Simulation summary

[MACE-MPA-0 (machine-learned potential)] HfZr2TiN4 in R3m, O substituting for N (next to 3 Hf and 3 Ti), 1 in 16: substitution energy = -1.55 eV
[GGA-PBE] InScYN3 in P3m1, strontium on the yttrium site (SrY), 1 out of 4: substitution energy = 3.63 eV
[GGA-PBE] rhombohedral cesium germanium tribromide, bismuth on the germanium site (BiGe), 1 out of 7: substitution energy = 1.06 eV
[MACE-MPA-0+D3(BJ) (machine-learned potential)] RbCs3Br2I2 in R-3m, selenium on the iodine site (SeI), 1 out of 8: substitution energy = 2.12 eV
[revPBE+D3(BJ)] MgCaF4 in Cmmm, silver on the magnesium site (AgMg), 1 out of 4 (remark: doubtful: it includes the strain energy of another functional's geometry): substitution energy = 7.50 eV
[GGA-PBE] NiCoF4 in Cmmm, chromium on the cobalt site (CrCo), 1 out of 4 (remark: doubtful): substitution energy = -1.99 eV
[GGA-PBE] Al2CoMo in P4/mmm, iron on the molybdenum site (FeMo), 1 out of 8: substitution energy = -0.29 eV
[GGA-PBEsol] LiO (lithium peroxide) in P-62m, chlorine on the oxygen site (ClO) (site 2 of 2), 1 out of 18 (remark: doubtful): substitution energy = 1.84 eV
[PET-OMAD-S (machine-learned potential)] CuAl2 in P-3m1, gallium on the aluminum site (GaAl), in-plane biaxial strain of +2%, (0001) orientation (pseudocubic {111}), 1-in-18 substitution: substitution energy = 0.08 eV
[GGA-PBEsol] NiSr2TeO6 in I4/m, calcium on the strontium site (CaSr), 1 out of 6 (remark: not the ground state): substitution energy = 0.16 eV
[GGA-PBEsol] GeSi3C4 in P3m1, arsenic on the carbon site (AsC) (site 1 of 4), 1 out of 16 (remark: doubtful): substitution energy = 3.57 eV
[PBE+D3(BJ)] TaS2 (tantalum(IV) sulfide) in R-3m, iodine on the sulfur site (IS) (site 2 of 2), 1 out of 16: substitution energy = 1.07 eV